DFT results

formula	symmetry	theory	nearest neighbours (Se–O) [Å]	nearest neighbours (Cu–O) [Å]
CuSe2O5	C2/c	r2SCAN+rVV10	1.67	1.93